First-principles data

When the (100) surface plane of BaSF (C2/m, no. 12) (11.7 Å thick layer) is calculated with DFT (LDA) (remark: doubtful: it includes the strain energy of another functional's geometry), the surface formation energy is 0.75 J/m^2.